Computed values

At the PET-OMat-S (machine-learned potential) level, Ag7Cu (space group Cmmm) shows an incompressibility of 90 GPa. According to PBEsol, ordered RuPdSb0.75As0.25 (space group P-43m) has a volume per atom of 18 Å³ per atom. At the SG4 level, the (010) surface of ScTaCo2Bi2 (space group Pmn21) (8.6 Å film) shows a VBM depth below vacuum of 4.1 eV. According to PBEsol, the (010) surface of PdNiAu2Sn6 (space group P21/c) (12.8 Å film) has a surface energy σ of 0.7 J m-2.